Formula; Space group; System; Method; Remark; Specific surface energy [J m⁻²]
SrZrSe3; Pnma; (001) surface; r2SCAN; -; 0.5
SrLuCuS3; Cmcm; (001) surface plane; r2SCAN; -; 0.7
Ra2P; I4/mmm; (103) surface plane; r2SCAN+D4; perhaps lowered by a distortion; 0.2
YSc4O6; Cmcm; (001) surface plane; r2SCAN; -; 1.4
CuBe3; P-4m2; (103) surface plane; r2SCAN; -; 2.3
Sc2VO5; Cmc21; (010) surface plane; r2SCAN+rVV10; -; 1.1
AcNi2As2; P4/nmm; (100) surface, no spin; r2SCAN; -; 1.0
CuGeSbTe; P-421m; (112) surface; r2SCAN+rVV10; -; 0.6